DFT results

Compound & Space group & Method & Average volume per atom [Å^3/atom] \\
\hline
SnHfO$_{3}$ & R3m & DFT-r2SCAN & 14 \\